Calculations on the point defect Sb_{N} in w-AlN (charge +3, spin 3/2, about C3v symmetry, nucleus: Al with 4 N at 1.85 to 1.91 Å, 4.93 Å from the atom with the most spin, mean of 6 alike) with PBEsol on HSE06 geometries (remark: the ground state is unsure) yield a ²⁷Al quadrupolar coupling constant of -5.10 MHz and a spin density integrated over the atom's Voronoi cell of 0.009 electrons.
With HSE, we obtain for Hf on Al's site next to a vacancy of Al in alpha-Al2O3 in R-3c (charge -3, spin 1/2, about C1 symmetry, nucleus: Al with 6 O at 1.81 to 2.03 Å, 3.57 Å from the atom with the most spin) (remark: the sign means little, as η is near 1) a ²⁷Al quadrupolar coupling constant of -4.81 MHz and an asymmetry parameter η of 0.90.
Calculations on the Al_{Mg}–Sc_{Mg} center in rock-salt MgO (charge +1, spin 1/2, about C2v symmetry, nucleus: Al with 6 O at 1.93 to 1.99 Å, part of the defect, 3.02 Å from the atom with the most spin) with HSE yield a ²⁷Al quadrupolar coupling constant of 2.39 MHz, an asymmetry parameter η of 0.30, a spin density integrated over the atom's Voronoi cell of 0.010 electrons, an integrated s spin density inside the atomic PAW sphere of 0.007 electrons and a d-orbital spin population in the atom's PAW sphere of 0.001 electrons.
Calculations on the Al_{C}–Mg_{C} center in cubic C in Fd-3m (charge 0, spin 1/2, about Cs symmetry, nucleus: Al with 6 C at 1.88 to 2.26 Å and 1 Mg at 2.16 Å, part of the defect, 1.93 Å from the atom with the most spin) with r2SCAN on HSE06 geometries yield a ²⁷Al quadrupolar coupling constant of -7.27 MHz and a spin density integrated over the atom's Voronoi cell of 0.032 electrons.
With HSE, we obtain for the Al_{Y}–V_{O} center in cubic Y2O3 in Ia-3 (charge +1, spin 1/2, on the Y site with 6 O at a mean 2.28 Å, about C1 symmetry, nucleus: Al with 4 O at 1.83 to 1.88 Å, part of the defect, 3.72 Å from the atom with the most spin) a ²⁷Al quadrupolar coupling constant of 3.60 MHz, an asymmetry parameter η of 0.64, a spin density integrated over the atom's Voronoi cell of 0.026 electrons, an integrated s spin density inside the atomic PAW sphere of -0.001 electrons and a d-orbital spin population in the atom's PAW sphere of 0.001 electrons.
Calculations on the Al_{Sn}–In_{Sn} center in rutile SnO2 (charge -1, spin 1/2, about Cs symmetry, nucleus: Al with 6 O at 1.86 to 2.06 Å, part of the defect, 2.06 Å from the atom with the most spin) with DD-PBE0 on HSE06 geometries yield a ²⁷Al quadrupolar coupling constant of -2.69 MHz and a spin density integrated over the atom's Voronoi cell of -0.008 electrons.